Computed values

We ran r2SCAN+rVV10 on TlHg₆Se₄Br₅ (I4/m) and found that its conduction-band effective mass is 0.39 m_0.
We ran HSE on Ba₆SeS₄ (Cmcm) and found that its calculated energy band gap is 0.00 eV.
When La₂AgSb (P4/mmm) is calculated with r2SCAN+rVV10, the unscreened Drude plasma frequency ħω_p is 3.40 eV, the lowest principal unscreened plasma frequency is 3.20 eV, the lowest-energy plasmon is 12.09 eV, the solar absorptance at zero transmittance is 49 %, the visible light transmission (VLT) through a 10 nm film is 35 % and the width of the hyperbolic frequency range is 0.00 eV.
We ran r²SCAN on LaBeGe₂ (Cmcm) and found that its mean atomic volume is 19.4 A^3/atom.
We ran r²SCAN on Eu2Ni2Si (Immm) and found that its mean atomic volume is 19.4 A^3/atom.
When C₈H₁₀Ag₂N₆O₄S (C2/c) is calculated with r2SCAN+rVV10, the N 2p orbital occupancy per atom is 3.7, the occupied N 2p band center relative to the valence band maximum is -5.22 eV, the H 1s orbital occupancy per atom is 0.6, the occupied H 1s band center relative to the valence band maximum is -6.96 eV, the S 3p orbital occupancy per atom is 1.2 and the occupied S 3p band center relative to the valence band maximum is -6.57 eV.
We ran r²SCAN on Mg₂Rh₃In₂ (R3̄m) and found that its average Mg Bader charge is 1.53 e, its average Rh Bader charge is -1.31 e and its average In Bader charge is 0.43 e.
We ran r²SCAN on ordered BaAu₂Ga₁.₅Al₀.₅ (P4̄m2) and found that its R at λ = 450 nm is 61 %, its R at λ = 550 nm is 68 %, its R at λ = 633 nm is 66 % and its R at λ = 650 nm is 65 %.